Simulation summary

[optB88-vdW//rev-vdW-DF2] CH2C(CH2)O* + O* -> CH2C(CH)O* + OH* on Ru (10-15) (remark: not checked against measurements): energy change of the surface reaction, each species adsorbed on its own = 0.40 eV